Simulation summary

CsRbCaFeH$_{6}$ [P3m1, No. 156] by DFT-PBEsol (remark: without LO-TO splitting) => highest phonon wavenumber at q = 0 (without LO–TO splitting) 1553 cm-1
Ca$_{2}$Zn$_{5}$Al$_{2}$ [P4/mmm, No. 123] by hybrid DFT (HSE06) (remark: doubtful: it includes the strain energy of another functional's geometry) => enthalpy of formation -0.09 eV/atom
TiSSe [Cm, No. 8] by r2SCAN+D3(BJ) => enthalpy of formation -1.29 eV/atom
FeIn$_{4}$ [Im$\bar{3}$m, No. 229] by PET-OMat-S (machine-learned potential) => atomic volume 23.3 Å3/atom
YLuN$_{2}$ [P$\bar{3}$m1, No. 164], -1.2% biaxial strain parallel to (0001) by MS0 => avg. in-plane stress (+ = tension) -5.253 GPa
VReSe$_{3}$Te [Pm, No. 6] by r2SCAN+D3(BJ) => mean density of states in a window of roughly ±0.2 eV centred on E$_{F}$ 0.336 states/eV per atom
Ge3TeSSe4 [P3m1], on the lattice of Pt3TeSSe4 by MN15-L => reflectance at 589 nm 58.57 %, refractive index at 589 nm 3.089, imaginary refractive index (589 nm) 3.620, refractive index at 193 nm 1.280, imaginary refractive index (193 nm) 2.382
MnCu$_{5}$Sb [P4/mmm, No. 123] by SCAN => mean density of states in a window of roughly ±0.2 eV centred on E$_{F}$ 0.386 states/eV per atom, spin polarisation near the Fermi level -15.24 %, highest spin moment of any atom 3.834 μB
Ta$_{6}$FeBi$_{2}$ [P$\bar{6}$2m, No. 189] by MACE-MPA-0 (machine-learned potential) => lowest zone-center optical phonon frequency (negative if imaginary) 36.44 cm-1
La$_{6}$Bi$_{3}$PTe$_{2}$ [C2/m, No. 12] by MS-PBEl => calculated bandgap 0.00 eV
AgSn [Cmmm, No. 65] by DFT (r2SCAN) => calculated bandgap 0.00 eV
LaSeI [Pnma, No. 62] by hybrid DFT (HSE06) (remark: doubtful: the result may have an error that comes from the set-up or the analysis) => D$_{calc}$ 4.294 g/cm3, lattice constant c 14.54 Å, mean bond length between the I site and its 12 nearest neighbours 4.225 Å
Fe6GaIn [P4/mmm], on the lattice of Fe6GaAl by SevenNet-0 (machine-learned potential) => elastic stiffness constant C$_{44}$ 96.71 GPa, Poisson's ratio (Hill) 0.356
Lu$_{6}$TaO$_{12}$ [R$\bar{3}$, No. 148], -2% biaxial strain parallel to (0001) by DFT-PBEsol => mean density of states in a window of roughly ±0.4 eV centred on E$_{F}$ 0.439 states/eV per atom, elastic strain energy 11.69 meV/atom, avg. in-plane stress (+ = tension) -7.299 GPa
Ga$_{4}$B$_{3}$P$_{7}$ [Imm2, No. 44] by DFT (r2SCAN) => enthalpy of formation -0.33 eV/atom
Ti$_{3}$Si [Pm$\bar{3}$n, No. 223] by PBEsol+DMFT => maximum long-time d-shell magnetic moment in the paramagnetic phase 0.238 μB, highest instantaneous on-site magnetic moment of the d electrons 1.662 μB, quasiparticle mass enhancement 1/Z 1.242